Simulation summary

At the r²SCAN+rVV10 level, a (110)-oriented surface of NaB3O5 (Pna2_1) (remark: about 0.5 eV less on a face of like energy; a learned potential puts a cut that couldn't be used 0.20 J/m² lower) shows an IE (semilocal DFT) of 7.64 eV and a semilocal EA of 0.84 eV.
According to r²SCAN+rVV10, a (10-10)-oriented surface of Ba3P6O6N8 (P-3) (remark: about 1.9 eV less on a face of like energy) has an IE (semilocal DFT) of 5.20 eV and a semilocal EA of 0.09 eV.
At the r2SCAN level, a (100)-oriented surface of InPS4 (I-4) shows an IE (semilocal DFT) of 6.69 eV and a semilocal EA of 3.83 eV.
At the r²SCAN+rVV10 level, the (10-10) surface of Ag3InF6 (P-31c) (remark: a learned potential puts a cut that couldn't be used 0.19 J/m² lower) shows an IE (semilocal DFT) of 6.65 eV and a semilocal EA of 5.50 eV.
At the r²SCAN+rVV10 level, a (100)-oriented surface of ordered Sn0.5Ge0.5F4 (C2/m) shows an IE (semilocal DFT) of 10.89 eV and a semilocal EA of 6.02 eV.
According to r2SCAN, a (001)-oriented surface of barium tin oxide (BaSn2O5) (P-1) has an IE (semilocal DFT) of 4.11 eV and a semilocal EA of 0.90 eV.
At the r2SCAN level, a (110)-oriented surface of ZnAl2SiN4 (Pmn2_1) shows an IE (semilocal DFT) of 6.07 eV and a semilocal EA of 1.77 eV.
At the r²SCAN+rVV10 level, a (001)-oriented surface of Rb3Li2ZnAsTe2 (Pmmn) shows an IE (semilocal DFT) of 2.00 eV and a semilocal EA of 0.41 eV.